rev-vdW-DF2 gives the reaction Cu(hfac)(vtms)(g) + 21/16 O2(g) → Cu(s) + vtms(g) + 5/4 CF4(g) + 7/8 CO2(g) + 23/8 CO(g) + HF(g) (hfac: hexafluoroacetylacetonate, vtms: vinyltrimethylsilane, SiC5H12) (remark: this method missed its lab check, putting depositions too far uphill) a reaction energy from total electronic energies of -3.36 eV, a reaction free energy at 200 °C with each gas at 1 bar of -7.18 eV, a reaction free energy at 300 °C with each gas at 1 bar of -7.91 eV and a reaction free energy at 400 °C with each gas at 1 bar of -8.64 eV. RPBE//rev-vdW-DF2 gives the reaction ZrCp2Cl2(g) + 2 SiH3CH3(g) → ZrSi2(s) + 2 CpH(g) + 2 CH4(g) + 2 HCl(g) (remark: this method missed its lab check, putting depositions too far uphill) a reaction energy from total electronic energies of 2.18 eV, a reaction free energy at 200 °C with each gas at 1 bar of 0.45 eV, a reaction free energy at 300 °C with each gas at 1 bar of 0.08 eV and a reaction free energy at 400 °C with each gas at 1 bar of -0.29 eV.